Simulation summary

crystal; space group; method; theoretical onset above band gap [eV]; onset of direct absorption at 10 per μm [eV]; direct absorption at 589 nm [per μm]; efficiency of an ideal solar cell 0.5 μm thick by direct absorption [%]
I2PuS2; C2/m, #12; r²SCAN+rVV10 shifted to the HSE06 gap; 0.08; 1.66; 12; 31.2
FePTe; P21/c; r²SCAN shifted to the HSE06 gap; 0.20; 2.04; 18; 21.9
AlBa2PuS5; Cmc21, #36; r²SCAN+rVV10 shifted to the HSE06 gap; 0.24; 3.88; 0.31; 17.6
HPaSTe; R3m, #160; r²SCAN+rVV10 shifted to the HSE06 gap; 0.40; 2.19; 3.2; 16.4
AuBi2F12; P-1, #2; r²SCAN+rVV10 shifted to the HSE06 gap; 0.19; 2.31; 0.032; 15.9
AgS3Sb; R-3, #148; r²SCAN+rVV10 shifted to the HSE06 gap; 0.13; 2.16; 8.0; 27.1
ordered Cs0.5Na0.5OsO4; P-3m1, #164; r²SCAN shifted to the HSE06 gap; 0.00; 2.55; 3.9; 20.7
CaSSeSn; Pmm2, #25; r²SCAN+rVV10 shifted to the HSE06 gap; 0.19; 1.29; 37; 2.1